Computed values

Crystal, Symmetry, Case, Functional, Remark, Result
NbWIr6 intermetallic, "P-6m2, No. 187", -, r²SCAN+rVV10, -, density of states within about 0.4 eV of the Fermi level 0.444 states/eV per atom
RhCo8, I4/mmm, -, r²SCAN, -, elastic constant C13 175.7 GPa; elastic constant C33 282.5 GPa; elastic constant C44 156.2 GPa; largest spin moment on one atom 1.988 μB; Poisson's ratio (Hill average) 0.290; longitudinal speed of sound in a polycrystal 6.092 km/s
monoclinic Cu2SiS3, -, "In at the Si position, 1 in 6", r²SCAN, -, lattice constant a 6.382 Å; lattice constant b 11.15 Å; lattice constant c 6.359 Å; mean distance from the doped site to its 4 nearest neighbours 2.457 Å; change in volume per atom 2.438 %
gold indium telluride AuInTe2, "I-42m, No. 121", -, MACE-MPA-0+D3(BJ) (machine-learned potential), -, formation energy -0.16 eV/atom
In3Bi3TeSe5, "Cm, No. 8", -, LDA, doubtful: it includes the strain energy of another functional's geometry, energy of mixing from InBiTe2 and InBiSe2 in the R3m structure 8.788 meV/atom
titanium niobium oxide TiNbO4, "I4_1md, No. 109", "(110)-oriented surface, 9.4 Å film", HSE06, -, electron affinity 4.17 eV
hafnium titanium nitride Hf3Ti2N5, "I4/mmm, No. 139", "(110)-oriented surface, 8.8 Å film", mBEEF, -, work function 2.19 eV
HfZrCoSi2, C2/m, -, PET-OMat-S (machine-learned potential), -, bulk modulus 159 GPa
rock-salt strontium polonide, -, -, PBEsol+D3, -, shear modulus (Hill average) 22.23 GPa; Young's modulus (Hill average) 55.67 GPa; elastic constant C11 93.82 GPa; elastic constant C12 9.32 GPa; elastic constant C44 14.02 GPa; Poisson's ratio (Hill average) 0.253
YbPdPb, P-62m, "Au substituting for Pd (next to 3 Pb and 6 Yb), 16.7% Au", r²SCAN, doubtful, lattice constant a 7.904 Å; lattice constant c 3.819 Å; change in volume per atom 1.238 %
InAl5, P4/mmm, "(110) surface, 6.3 Å film", HSE06, doubtful, density of states within about 0.2 eV of the Fermi level 0.332 states/eV per atom
ZrTiZnGa intermetallic, "I-4m2, No. 119", -, WC, -, density of states within about 0.4 eV of the Fermi level 0.784 states/eV per atom
In2CuAu3Sn3, P3m1, -, GGA-PBEsol, -, density of states within about 0.2 eV of the Fermi level 0.329 states/eV per atom
Mo2P3, Amm2, -, LDA, -, density of states within about 0.4 eV of the Fermi level 0.224 states/eV per atom
titanium germanide Ti3Ge2, "P4/mbm, No. 127", "(100)-oriented surface, 13.5 Å film", GGA-PBEsol, -, surface energy 2.48 J/m2
titanium tin sulfide TiSnS4, "Imma, No. 74", "(110)-oriented surface, 5.0 Å film", PET-OMat-S (machine-learned potential), -, surface energy 0.25 J/m2
beryllium antimonide BeSb2, "C2/c, No. 15", "As at the Sb position (site 2 of 5), 1 in 32", r²SCAN0, -, computed widest gap near the Fermi level 1.399 eV; computed gap between filled and empty levels 1.399 eV
yttrium chromium platinum silicide Y2CrPt3Si4, "P-4m2, No. 115", "neutral H interstitial, 30-atom cell", GGA-PBEsol, -, density of states within about 0.4 eV of the Fermi level 0.398 states/eV per atom; spin polarisation near the Fermi level -5.68 %; net spin moment of the cell 6.351 μB; largest spin moment on one atom 2.133 μB
Pd3In, Pm-3m, "Co substituting for In, 1 in 8", r²SCAN, "doubtful: a missing or small moment may come from starting with too little spin, or none", substitution energy 3.13 eV
TlTaF6, R-3m, -, MS1, -, hole mass (harmonic mean over directions) 1.390 m_e
cobalt manganese sulfide CoMnS3, "P2_1/m, No. 11", "(010)-oriented surface, 11.4 Å film", r²SCAN, -, density of states within about 0.2 eV of the Fermi level 0.309 states/eV per atom; spin polarisation near the Fermi level 96.89 %; largest spin moment on one atom 3.717 μB
vanadium tantalum germanide VTaGe, "P-62m, No. 189", -, optPBE-vdW, -, density of states within about 0.4 eV of the Fermi level 0.724 states/eV per atom; spin polarisation near the Fermi level -13.56 %; largest spin moment on one atom 1.030 μB
hafnium rhodium silicide HfRhSi, "Pnma, No. 62", -, PET-OMat-S (machine-learned potential), -, formation energy -1.08 eV/atom
NbW2S4Te2, "Cm, No. 8", -, rVV10, -, formation energy -0.68 eV/atom
full-Heusler FeCo2Ge, -, "Pb at the Co position, 1 in 16", r²SCAN+rVV10, -, density of states within about 0.4 eV of the Fermi level 0.493 states/eV per atom; spin polarisation near the Fermi level -44.30 %; net spin moment of the cell 48.48 μB; largest spin moment on one atom 3.199 μB
TaNbRu5Co, P4/mmm, "Fe substituting for Co, 1 in 4", BEEF-vdW, doubtful: it includes the strain energy of another functional's geometry, substitution energy 0.15 eV
Sc2GaAl2N5, R3m, "Ge substituting for Al (site 2 of 2), 1 in 8", vdW-DF3-opt2, -, substitution energy 4.05 eV
strontium copper oxide SrCu2O3, "Cmmm, No. 65", "Cl at the O position (6-fold site), 1 in 18", r²SCAN, -, substitution energy 2.08 eV
Ta3WMo, C2/m, "(010) surface, 4.5 Å film", HSE06, doubtful: it includes the strain energy of another functional's geometry, surface energy 3.04 J/m2
titanium zinc nitride Ti2ZnN, "P6_3/mmc, No. 194", "Au at the Ti position, 1 in 16", r²SCAN, -, lattice constant a 3.002 Å; lattice constant c 13.53 Å; mean distance from the doped site to its 3 nearest neighbours 2.517 Å; change in volume per atom 1.474 %
zirconium rhodium germanide ZrRh6Ge4, "P-6m2, No. 187", -, HSE06, -, bulk modulus 220 GPa
Li3SbNi2O6, C2/m, "(010) surface, 8.9 Å film", r²SCAN, -, computed band gap 1.75 eV